formula & space group & functional & remark & transverse speed of sound in a polycrystal [km/s] & elastic Debye temperature [K] \\
\hline
orthorhombic Sc2Pd8Zn2In3Ga & Immm & MACE-MPA-0 (machine-learned potential) & doubtful: it relaxed to a cell whose proportions differ from the given one's by over 8% & 1.755 & 231.0 \\